HSE run on vacant O site in amorphous In–W oxide (In:W = 14:1), mean over 9 O sites surrounded by 4 In, E_F at the conduction-band minimum, referenced to ½O2 (remark: a learned potential made the glass; not checked against measurements; single trapped electrons weren't searched, and may be lower in hybrids; some of its traps are shallow in r2SCAN, and may ionise in a larger cell; at some sites another trap is over 1 eV lower) finished: energy required to form the defect in charge state 0 = 3.10 eV